rhombohedral ordered HgTe0.5S0.5 in R3m by r2SCAN+rVV10 → interband part of Im ε(ω) at a photon energy of 0.5 eV 4.5, interband part of Im ε(ω) at a photon energy of 0.75 eV 3.5, interband part of Im ε(ω) at a photon energy of 1 eV 3.6, interband part of Im ε(ω) at a photon energy of 1.25 eV 3.6, interband part of Im ε(ω) at a photon energy of 1.5 eV 3.6, interband part of Im ε(ω) at a photon energy of 2 eV 8.4
Ba3PrInS6 in R-3c by r2SCAN+rVV10 → effective mass of electrons in the (001) plane 0.77 m0, electron effective mass along the c axis 0.39 m0
triclinic C16H13N3 in P-1 by r2SCAN+rVV10 → nearest-neighbour H–N distance 1.01 Å, nearest-neighbour C–H distance 1.08 Å, nearest-neighbour C–N distance 1.16 Å, dNN(C–C) 1.38 Å
triclinic Mn3Co in P-1 by r2SCAN → plasma energy ħω_p 1.91 eV, root-mean-square Fermi velocity 1.86 ×10⁵ m/s, resistivity–mean free path product (ρλ) 26.8 ×10⁻¹⁶ Ω m², lowest Drude plasma frequency 1.32 eV, plasma frequency along the direction where it is highest 2.68 eV, ρ0λ along the best axis 14.3 ×10⁻¹⁶ Ω m²
tetragonal YNiRuP2 in I-4m2 by r2SCAN → mean atoms-in-molecules (AIM) basin volume for Y 14.0 Å3, mean atoms-in-molecules (AIM) basin volume for Ni 11.5 Å3, mean atoms-in-molecules (AIM) basin volume for Ru 16.1 Å3, mean atoms-in-molecules (AIM) basin volume for P 16.1 Å3
monoclinic AgScS2 in C2/m by r2SCAN → modulus of rigidity (G) 18.4 GPa, modulus of elasticity 50.2 GPa, Poisson ratio (ν) 0.37, crystallographic density Dx 4.26 g/cm3, bulk modulus 51.0 GPa, A^U 6.6
rhombohedral Tl2SrGeI6 in R3 by r2SCAN+rVV10 → average volume per atom 43 Å3/atom
rhombohedral Ca3Pd8In in R3m by r2SCAN → ΔEf -0.6 eV/atom
Rb2PuAs2O6 in C2/m by r2SCAN → effective electron mass at 3° to the a* axis 3.5 m0, electron effective mass along [010] 8.3 m0
rhombohedral Mn2CrGeSe6 in R3 by r2SCAN → average volume per atom 21 Å3/atom
C10H16Cl4N6Pd in P-1 by r2SCAN+rVV10 → energy spacing of the two uppermost valence bands 0.05 eV
tetragonal La2Ir4AlSi3 in P-4m2 by r2SCAN → C_abs/V of a small sphere in water (400–700 nm) 16 μm²/μm³, C_abs/V of a small sphere in water (700–1350 nm) 5.9 μm²/μm³